DFT results

NaSmSe2 (space group #166); r2SCAN+rVV10; vibrational free energy at 50 K: 23 meV/atom; vibrational free energy at 100 K: 18 meV/atom; vibrational free energy at 200 K: -5 meV/atom; vibrational free energy at 298 K: -40 meV/atom; vibrational free energy at 600 K: -191 meV/atom; vibrational free energy at 1000 K: -451 meV/atom
Ag3Zn4F12 (space group Im-3); r2SCAN; vibrational free energy at 50 K: 39 meV/atom; vibrational free energy at 100 K: 36 meV/atom; vibrational free energy at 200 K: 19 meV/atom; vibrational free energy at 298 K: -7 meV/atom; vibrational free energy at 600 K: -130 meV/atom; vibrational free energy at 1000 K: -351 meV/atom